1. an O vacancy near the interface of SiO2 on Si(001) (model 3), 0.9 Å into the Si from interface 1, total charge 0, reaction: among the atoms of Si-Si + NH3, a step that breaks N-H and forms Si-H: RPBE (remark: one path at one site in one model; a more direct path may be much lower; not checked against measurements) energy of the transition state relative to the neutral site alone and NH3 in the gas 1.11 eV